DFT results

* amorphous indium gallium zinc oxide with an atomic ratio of In:Ga:Zn = 1:1:2, O atom (neighbours Ga at 1.89 Å (which has 5 O), Zn at 2.05 Å (4 O), Zn at 2.15 Å (4 O), In at 2.16 Å (5 O)), defect-free, quenched sample 5, 1 eV broadening, energy scale calibrated to ZnO's measured peak: LAK with a full core hole on r2SCAN geometries (remark: not checked against measurements; a learned potential made the glass) peak cross-section of the O K-edge absorption (1st of 2 peaks) 1.16 Mb, peak cross-section of the O K-edge absorption (2nd of 2 peaks) 0.62 Mb